First-principles data

At the RPBE at r²SCAN's lattice level, the vacancy–silicon complex (Va<sub>N</sub>–Si<sub>N</sub>) in beta-silicon nitride (q = +2, point group C1) shows a bond length Si-N (at the defect) of 1.936 Å.
At the LAK with a full core hole on r²SCAN geometries level, an O atom (neighbours Ga at 1.85 Å (which has 4 O), In at 2.16 Å (6 O), In at 2.16 Å (5 O); 2.09 Å from the defect) at an O vacancy (charge +2; the missing O was bonded to 2 In and 1 Ga; nearest metals In at 2.1 Å, In at 2.2 Å, Ga at 2.2 Å, In at 3.2 Å and In at 3.9 Å) in amorphous phase of In-Ga-Zn-O with 4:1:1 cation stoichiometry (1 eV broadening, energies calibrated against the measured ZnO peak) (remark: not checked against measurements; a learned potential made the glass) shows a peak cross-section of the O K-edge absorption (1st of 5 peaks) of 1.39 Mb, a peak cross-section of the O K-edge absorption (2nd of 5 peaks) of 0.62 Mb, a peak cross-section of the O K-edge absorption (3rd of 5 peaks) of 0.63 Mb, a peak cross-section of the O K-edge absorption (4th of 5 peaks) of 0.35 Mb and a peak cross-section of the O K-edge absorption (5th of 5 peaks) of 0.35 Mb.
According to PBE0-D3(BJ)/SMD//B3LYP-D4 with no outer waters, the aqueous conversion of [Co(HO2)3(H2O)3]⁻ (octahedral, quartet, ligand bound by 3 O, protonated at O ×3) to [Co(HO2)3(H2O)]⁻ (tetrahedral, quartet, ligand bound by 3 O, protonated at O ×3) (balanced by liquid water; ligand, in any protonation state: peroxide) (remark: not checked against measurements) has a standard Gibbs energy change at 25 °C of -23.1 kJ/mol.
According to HSE, Ag on Si's site in alpha-quartz SiO2 in P3221 (charge -2, spin 1/2, about C2 symmetry, nucleus: Ag with 4 O at 1.98 to 2.19 Å, part of the defect and with the most spin) (remark: transition-metal guests' couplings missed their lab check; the orbital term is left out, and may be large) has an isotropic ¹⁰⁷Ag hyperfine coupling a of -33.9 MHz and an axial ¹⁰⁷Ag hyperfine coupling b (A∥ = a + 2b) of -38.3 MHz.